Simulation summary

compound  symmetry  system  functional  remark  result
Al<sub>3</sub>Nb  I4/mmm  0.2 at.% excess Nb, D022 structure  r2SCAN + transition-state theory with r2SCAN vibrations  this method missed its lab check on diffusion in compounds; leaves out a mechanism that could be faster; uses lower magnetic states in which it wasn't relaxed; a lower path may exist  E<sub>a</sub> of Nb net-transport diffusivity (not tracer) at 300 °C, ⊥ c 2.71 eV; lg(D<sub>⊥c</sub>/(cm²/s)) of Nb, net-transport non-tracer diffusivity, T = 100 °C -40.7; lg(D<sub>⊥c</sub>/(cm²/s)) of Nb, net-transport non-tracer diffusivity, T = 300 °C -28.0; lg(D<sub>⊥c</sub>/(cm²/s)) of Nb, net-transport non-tracer diffusivity, T = 400 °C -24.4; D<sub>0</sub> of Nb for net transport (not tracer), ⟂ c 7e-05 cm²/s; activation volume for net-transport (non-tracer) diffusion of Nb in the basal plane 0.81 atomic volumes
Si  -  V<sub>Si</sub>–H<sub>i</sub> center, charge 0, spin 1/2, about Cs symmetry, nucleus: Si with 4 Si at 2.35 to 2.36 Å, 5.89 Å from the atom with the most spin  HSE06  the isotropic part lacks core polarization  isotropic HFCC of ²⁹Si -12.0 MHz; anisotropic ²⁹Si hyperfine constant b (A∥ = a + 2b) -1.94 MHz
hydroxylated m-HfO<sub>2</sub>(001) (7.6 bridging OH nm⁻²)  -  reaction O-Hf(NMe2)3* + H2O → O-Hf(NMe2)2(OH)* + HNMe2 (co-reactant's ligand exchange; following O-H* + Hf(NMe2)4 → O-Hf(NMe2)3* + HNMe2; the grafted Hf is bonded to two O and one OH of the surface), 1.06 nm² cell  rev-vdW-DF2//r2SCAN+rVV10  not checked against measurements  adsorption energy prior to reaction, negative for binding -0.85 eV; E(separated products) − E(separated reactants) -0.34 eV; reaction energy from separated reactants to separated products, best site found -0.98 eV; reaction energy ΔE, separated reactants → adsorbed products (before desorption) -1.03 eV; E<sub>des</sub> (product) 0.68 eV
an adatom of O on free-standing monolayer GeS (puckered)  -  -  r2SCAN+rVV10  the carrier is lower when delocalised; the same atoms are lower as another defect; one charge is never the lowest in HSE06 (negative U); an unsure charge correction; such values missed their lab check  double donor level (2+/+) above E<sub>v</sub> -0.53 eV; double donor level (2+/+) below E<sub>c</sub> 2.51 eV; absolute (+2/+1) transition level (vacuum level = 0) -5.86 eV
CuAl2  I4/mcm  free-standing 1.84 nm thick (110) film, 17 atomic layers, both faces Al-terminated and cut 1.35 Å above the next Al layer, with 4.9 O atoms/nm² adsorbed in an ordered layer on the top face  r2SCAN  this method missed its lab check on elements' work functions  average work function of the top and bottom surfaces 4.41 eV
zircon-type HfSiO<sub>4</sub>  -  Sn<sub>Hf</sub>, in its lowest form at each charge  HSEsol  not checked against measurements  relaxation volume for q = -2, E<sub>F</sub> at the VBM 17.9 Å3; V<sub>rel</sub> (q = -2, E<sub>F</sub> = CBM) 10.7 Å3; change in formation energy per unit tensile biaxial strain in the (001) plane for charge state -2 with the Fermi level at the valence band maximum -358 meV/%; first derivative of the defect formation energy with respect to tensile strain, [100] uniaxial stress, q = -2, Fermi level pinned at the top of the valence band -169 meV/%
titanium-doped HfO<sub>2</sub> in the polar Pca2_1 phase, Ti on 18.8% of cation sites  -  stress-free, one quasi-random Hf26Ti6O64 cell  r2SCAN+rVV10  not checked against measurements  calculated bandgap energy (counting any defect levels) 3.1 eV
gas-phase dissociative electron attachment e⁻ + AsH2(OiPr) → AsH(OiPr) + H⁻  -  -  ωB97M-V//ωB97X-D3(BJ)  not checked against measurements  thermochemical threshold E<sub>th</sub>(0 K) 2.14 eV